Computed values

Crystal  Symmetry  System  Theory  Result
orthorhombic Au5Ba2Pt5  Pmmm  substitutional Ag impurity at the Au site (Ag(Au)) (6-fold site), 1 of 10 replaced  PET-OMat-S (machine-learned potential)  ΔE_sub 0.3 eV
tetragonal AsRh5Ti  P4/mmm  -  DFT-r2SCAN  unit-cell edge length a 3.903 Å; c-axis lattice parameter 6.722 Å
CeRh2Ge2  I4/mmm  (100) surface, 6.2 Å film  DFT-PBEsol  magnetization M 0.2 Bohr magnetons per atom
hexagonal Ga2S3  P61  Ti substituting for Ga (site 1 of 2), 1 in 12  DFT-r2SCAN  total spin moment per cell 1 μB; largest local spin magnetic moment μ_spin 0.800 μB
cubic MgPtRhSc  F-43m  neutral antisite Sc on the Rh sublattice (Sc(Rh)), relative to the pure elements, supercell of 32 atoms  DFT-r2SCAN  defect formation enthalpy ΔHf 1.6 eV
rhombohedral LiO6Sc2Ta  R3  neutral Sc-site vacancy (V(Sc)) (site 2 of 2), 70 atoms/cell  DFT-HSE06  calculated widest band gap in the vicinity of the Fermi level 3.307 eV; calculated HOMO-LUMO gap 2.134 eV; total spin moment per cell 1 μB; largest local spin magnetic moment μ_spin 0.807 μB
M-yttrium tantalate  -  substitutional Mn impurity at the Ta site (Mn(Ta)), 1 of 4 replaced  DFT-r2SCAN  ΔE_sub 6.1 eV
AgCu2Al4  I4mm  -  DFT-r2SCAN  unit-cell edge length a 2.780 Å; c-axis lattice parameter 26.56 Å